orthorhombic cobalt palladium boride Co3PdB2 (space group Fmm2), -1.5% uniaxial strain along [001] by RPBE → density of states within about 0.2 eV of the Fermi level 1.122 states/eV per atom, spin polarisation near the Fermi level -57.75 %, largest spin moment on one atom 1.065 μB
fluorite-type CoSi2 by PBEsol → density of states within about 0.2 eV of the Fermi level 0.349 states/eV per atom, mean Fermi velocity 7.438 10⁵ m/s
Nb2AsP (space group Imm2) by PBEsol (remark: doubtful) → density of states within about 0.2 eV of the Fermi level 0.185 states/eV per atom
orthorhombic Ta-W compound TaW (space group Cmmm) by PBEsol → density of states within about 0.2 eV of the Fermi level 0.758 states/eV per atom, mean Fermi velocity 6.349 10⁵ m/s
orthorhombic yttrium scandium antimonide YScSb4 (space group Amm2) by PBE → density of states within about 0.2 eV of the Fermi level 0.508 states/eV per atom
rhombohedral ordered Sn0.5Ge0.5 (space group R-3m), -4.5% biaxial strain in the (11-20) plane, other dimensions held by MS2 → density of states within about 0.2 eV of the Fermi level 0.162 states/eV per atom, mean Fermi velocity 4.642 10⁵ m/s
SnNbS2Se2, 2D form by vdW-DF-cx → density of states within about 0.2 eV of the Fermi level 0.470 states/eV per atom
orthorhombic platinum nickel germanide PtNiGe2 (space group Pmc21), -2.4% biaxial strain in the (001) plane by LAK → density of states within about 0.2 eV of the Fermi level 0.252 states/eV per atom